First-principles data

Formula  Symmetry  Case  Theory  Remark  Result
rhombohedral CaLaPTe(11-20) surface  R3m  19.5 Å slab  HSE06  -  calculated electronic band gap 1.27 eV
Ni6SnGeSe8  Imm2  -  PET-OMat-S (machine-learned potential)  -  volume per atom 21.0 Å³ per atom
trigonal Ca2NiC2  P-3m1  -  PBEsol  -  N(E) within ~0.4 eV of E_F 0.505 states/eV per atom
tetragonal FeCo4Ga3  P4/mmm  Ni_Fe, 1/4 substitution  PBEsol  -  substitution energy E_sub 0.40 eV
monoclinic RbH4VO2F4  C2/c  neutral Vac_O, 24-atom supercell  HSE06  -  calculated energy separation between the highest filled and lowest empty states 3.220 eV; net spin magnetization integrated over the cell 4 μB; max. atomic spin moment m_s 1.618 μB
orthorhombic BaS3 (barium trisulfide)  Aea2  (100) facet, 6.8 Å slab  HSE06  -  E_vac − E_VBM 5.12 eV
triclinic Cu3Ta2O8  P-1  -  HSE06  not the ground state  formation energy per atom -1.91 eV atom⁻¹
trigonal Ta2W3MoN6  P3m1  -  WC  -  N(E) within ~0.4 eV of E_F 0.624 states/eV per atom
tetragonal Mn2CoAl3  P4/mmm  neutral Mn_Al (12-fold site), 24-atom supercell  vdW-DF2  -  N(E) within ~0.4 eV of E_F 0.648 states/eV per atom; spin polarization near the Fermi level -10.24 %; net spin magnetization integrated over the cell 18.93 μB; max. atomic spin moment m_s 2.244 μB
monoclinic WMoS3Te  Cm  two-dimensional structure, 1-layer-thick film  PET-MAD-S 1.6+D3(BJ) (machine-learned potential)  -  cleavage energy E_cl 0.49 J/m2
cubic Fr2RbScF6  Fm-3m  Ti_Sc, 1/4 substitution  r2SCAN  -  cell parameter a 9.422 angstrom; mean dopant–neighbour distance over the 6 closest atoms 1.988 angstrom; change in average atomic volume -0.672 %
monoclinic Ag2SnBiTe4  P2/m  neutral Ag_Sn, 32-atom supercell, elemental reference states  SG4  doubtful: it includes the strain energy of another functional's geometry  E_f 1.26 eV
rhombohedral La3Pt2  R-3  neutral V_La (5-fold site), 30-atom supercell  r2SCAN  doubtful: a label or description may not fit the structure that was computed  N(E) within ~0.4 eV of E_F 0.858 states/eV per atom
monoclinic FeIr4Co3  C2/m  Ni_Ir, 1/16 substitution  r2SCAN+rVV10  -  N(E) within ~0.4 eV of E_F 1.107 states/eV per atom; spin polarization near the Fermi level -9.69 %; net spin magnetization integrated over the cell 45.9 μB; max. atomic spin moment m_s 3.181 μB
MnBiSe2I  C2/m  -  r2SCAN  not the ground state  calculated width of the largest electronic gap close to E_F 1.227 eV; calculated energy separation between the highest filled and lowest empty states 1.227 eV
LiVSi2O6 pyroxene  -  -  HISS  -  calculated electronic band gap 4.66 eV